Simulation summary

| Compound | Symmetry | System | Functional | Remark | Result |
|---|---|---|---|---|---|
| Cu2CdSiTe4 | I-42m | at 4 GPa | PBEsol | - | computed bandgap energy 0.51 eV |
| GeSc₂SeTe₃ | Imm2, no. 44 | - | PBEsol | - | mean atomic volume 26.8 A^3/atom |
| PtPd2NiSi4 | Pm | +1% uniaxial strain along [100] | PBE | - | density of electronic states g(E) within roughly 0.2 eV on either side of the Fermi level 0.281 states/eV per atom |
| In₂GaP₃ | Cm, no. 8 | ordered Cm structure | MACE-MPA-0 (machine-learned potential) | - | G_Hill 32.26 GPa; VRH-averaged elastic modulus E 83.92 GPa; ω_max(Γ) of the simulation cell 339.5 1/cm; configurational energy (Imm2 ordering taken as zero) 8.713 meV atom⁻¹ |
| SiGe | P3m1 | - | Tersoff (force field) | - | lowest zone-center optical phonon frequency (negative if imaginary) 81.41 1/cm |
| In₂NAs | P-4m2, no. 115 | fixed In₂NP cell | PBEsol | - | elastic stiffness constant C44 24.74 GPa; Poisson's ratio (Voigt–Reuss–Hill average) 0.402; longitudinal sound speed in the polycrystalline material 4.538 km s⁻¹; shear sound speed (polycrystalline) 1.840 km s⁻¹; ΘD (elastic) 228.5 K |
| HfZrNb₂Si₈ | Imm2, no. 44 | - | MACE-MPA-0 (machine-learned potential) | - | mean atomic volume 15.7 A^3/atom |
| ordered Sn₀.₇₅Ge₀.₂₅Se | - | ultrathin sheet | HSE06@PBE | doubtful | EA 3.35 eV |
| ordered Sn₁.₅Si₀.₅Pb | P3m1, no. 156 | - | MACE-MPA-0 (machine-learned potential) | - | E_form 0.20 eV per atom |
| ordered Na₀.₈Li₀.₂F | R-3m, no. 166 | +0.5% [0001] uniaxial strain | PBEsol | - | strain energy Es 0.062 meV atom⁻¹; uniaxial stress σ (positive in tension) 0.402 GPa |
| GaBN₂ | P-62m, no. 189 | P = 1 GPa | r²SCAN+rVV10 | - | mean atomic volume 11.0 A^3/atom |
| W₂VS₄Se₂ | Cm, no. 8 | - | PBE+D3(BJ) | - | computed bandgap energy 0.00 eV |
| InGa2P3 | I-4m2 | - | PBEsol | - | mean atomic volume 21.8 A^3/atom |
| Ba4Sc2Ni2O9 | Fmmm | - | PBE+U | - | total magnetic moment per atom 0.00 μB/atom |
| FeNi5 | P-3m1 | at 2 GPa | PBEsol | - | computed bandgap energy 0.00 eV |
| GeInSbS₄ | I-4m2, no. 119 | - | LDA | doubtful: it includes the strain energy of another functional's geometry | E_form -0.36 eV per atom |